First-principles data

- TaNiGeSi in Pm: PBEsol mean distance d_avg of the 12 nearest atoms from the Ta site 2.821 Å